Cu₂IrHf₃ (P-3m1, trigonal) by r2SCAN meta-GGA → calculated band gap in the presence of spin-orbit coupling 0.00 eV
Pd6Pt2Sb (Immm) by r2SCAN meta-GGA → calculated band gap in the presence of spin-orbit coupling 0.00 eV
La₆Sb₃As₂Se (C2/m, monoclinic) by r2SCAN+rVV10 → calculated band gap in the presence of spin-orbit coupling 0.00 eV
KCmS₄ (P4/nbm, tetragonal) by r2SCAN meta-GGA → calculated band gap in the presence of spin-orbit coupling 1.42 eV
YLa₄Sb₅ (I4/m, tetragonal) by HSE06 hybrid DFT → calculated band gap in the presence of spin-orbit coupling 0.00 eV
HgFrBr₂Cl (P4/mmm, tetragonal) by r2SCAN+rVV10 → calculated band gap in the presence of spin-orbit coupling 0.00 eV
RuUSb (P-62m, hexagonal) by r2SCAN meta-GGA → calculated band gap in the presence of spin-orbit coupling 0.00 eV
BiPd2Se3 (P-3m1) by HSE06 hybrid DFT → calculated band gap in the presence of spin-orbit coupling 0.00 eV